Computed values

* GeTe2 (P-3m1): hybrid DFT (HSE06) lowest zone-center optical phonon frequency (negative if imaginary) 113.1 cm⁻¹
* Pb1 Sn1 (R-3m), -3% strain applied along the [1-100] axis: DFT (r2SCAN) lowest zone-center optical phonon frequency (negative if imaginary) 20.06 cm⁻¹